When tricarbonyl(trimethylenemethane)ruthenium adsorbed on a full inhibitor layer of 1,2-ethanedithiol (bound by ethanedithiol → C2H5S2* + ½ H2; 3.4 per nm²) on pristine (100) surface of TiN (1.78 nm² supercell) is calculated with transition-state theory on optB88-vdW//r2SCAN+rVV10 (remark: not checked against measurements; its electronic state is in doubt; the reference layer relaxed to a lower form; with estimated vibrations), the log10 of the rate constant of molecular desorption in s⁻¹ (150 °C) is 11.9 and the log10 of the rate constant of molecular desorption in s⁻¹ (250 °C) is 13.0.

When (benzene)(1,3-cyclohexadiene)ruthenium adsorbed on bare Cu(111) slab (0.88 nm² supercell) is calculated with rev-vdW-DF2//r2SCAN+rVV10 (remark: this method missed its lab check on desorption), the molecular adsorption energy (negative if bound) is -0.67 eV.

We ran transition-state theory on ωB97M-V//r2SCAN+rVV10 on (tert-butylimido)tris(dimethylamido)tantalum adsorbed on a full inhibitor layer of (dimethylamino)trimethylsilane (bound by SiMe3(NMe2) + H* → SiC3H9* + C2H7N; 2.8 per nm²) on a-SiO2 (4.1 OH/nm²) (1.45 nm² supercell) (remark: not checked against measurements; one patch of a glass that a learned potential made; the slab has a lower form; with estimated vibrations) and found that its log10 of the rate constant of molecular desorption in s⁻¹ (150 °C) is 11.7.

We ran r2SCAN+rVV10 on the reaction C4H9S* → C4H8 + S* + H* at a full inhibitor layer of butanethiol (bound by BuSH + NH2* → C4H9S* + NH3; 3.8 per nm²) on amino-functionalized HfO2(001) (monoclinic phase, μ-NH2 coverage 3.8/nm², μ-OH coverage 3.8/nm²) (1.06 nm² supercell) (remark: other bonds change too; the slab has a lower form) and found that its H-O distance at the transition state (a bond that the reaction forms) is 1.26 Å, its S-C distance at the transition state (a bond that the reaction breaks) is 2.41 Å, its C-H distance at the transition state (a bond that the reaction breaks) is 1.42 Å and its lower bound on the transition state's imaginary frequency is 1370 cm-1.